compound; space group; case; method; longest Ni bond length in the first coordination shell [Å]; average lateral strain [%]
Co-Pd-Ni compound Co3Pd4Ni3; Cm; uniaxially strained by -1.6% along [100]; GGA-PBEsol; 2.780; 0.698